Simulation summary

We ran r²SCAN on the (0001) surface of Ni₃Sb₂Se₂ [#166] (nonmagnetic calculation) and found that its WF is 5.33 eV.
When MgPbF₆ [#148] is calculated with r²SCAN+rVV10, the heat of formation is -2.79 eV per atom.
We ran r²SCAN+rVV10 on LiTlF4 [I41/a] and found that its atomic volume is 11.6 Å3/atom.
When zirconium germanate [#141] is calculated with r²SCAN, the net magnetization is 0.00 Bohr magnetons per atom.